{"compound": "Y5Pd4Cu", "space_group": "P4/mmm", "method": "r2SCAN", "Y 4d orbital occupancy per atom": 2.0, "band center ε_4d − EF of occupied Y states [eV]": -2.35, "Pd 4d orbital occupancy per atom": 9.3, "band center ε_4d − EF of occupied Pd states [eV]": -3.43, "Cu 3d orbital occupancy per atom": 9.7, "band center ε_3d − EF of occupied Cu states [eV]": -3.17}
{"compound": "Gd3In5O12", "space_group": "No. 230", "method": "HSE06", "calculated band gap Eg [eV]": 3.4}
{"compound": "SrMn2B6", "space_group": "Immm", "method": "r2SCAN", "modulus of the manganese nuclear quadrupole coupling e²Qq/h [MHz]": 14.6, "highest pure quadrupole resonance frequency of manganese [MHz]": 4.22}
{"compound": "YRh6Si4", "space_group": "No. 187", "method": "r2SCAN", "formation energy from the elements [eV per atom]": -1.0}